First-principles data

PBEsol+DMFT gives a (100)-oriented surface of CsCo$_2$S$_2$ (I4/mmm) (3.7 Å thick film) a maximum long-time d-shell magnetic moment in the paramagnetic phase of 1.016 μ_B, a maximum short-time (τ = 0) d-shell moment of 1.609 μ_B and a quasiparticle mass renormalisation of 3.441.